First-principles data

Pt on C's site in C (Fd-3m) was studied in r2SCAN, where its Q_Bader(Pt), q = +2 equals 0.57 e, its Q_Bader(Pt), q = +1 equals 0.52 e and its Q_Bader(Pt), q = 0 equals 0.48 e.
Pt_{B} in hexagonal boron nitride was studied in r2SCAN+rVV10, where its Q_Bader(Pt), q = +1 equals 1.02 e, its Q_Bader(Pt), q = 0 equals 0.81 e, its Q_Bader(Pt), q = -1 equals 0.55 e, its Q_Bader(Pt), q = -2 equals 0.33 e and its Q_Bader(Pt), q = -3 equals 0.07 e.